DFT-HSE06 predicts that the complex formed by a carbon dopant on an oxygen site and a fluorine dopant on an oxygen site in monoclinic ZrO2 (charge 0, spin 1/2, on the O site with 4 Zr at a mean 2.21 Å and the O site with 3 Zr at a mean 2.09 Å, about C1 symmetry, nucleus: Zr with 5 O at 2.03 to 2.30 Å, 1 C at 2.20 Å and 1 F at 2.35 Å, 2.2 Å from the atom with the most spin) (remark: this charge is never the stable one; the isotropic part lacks core polarization) has a ⁹¹Zr anisotropic hyperfine coupling constant b (A∥ = a + 2b) of -5.97 MHz.
PBEsol on HSE06 geometries predicts that a tungsten dopant on a hafnium site in ordered Hf0.5Zr0.5O2 in Pc (polar orthorhombic phase, Hf and Zr in alternate (001) planes, charge -1, spin 3/2, about C1 symmetry, nucleus: Zr with 7 O at 2.05 to 2.24 Å, 3.41 Å from the atom with the most spin) (remark: hardly checked against measurements for such a metal; the isotropic part lacks core polarization) has a ⁹¹Zr anisotropic hyperfine coupling constant b (A∥ = a + 2b) of 0.28 MHz.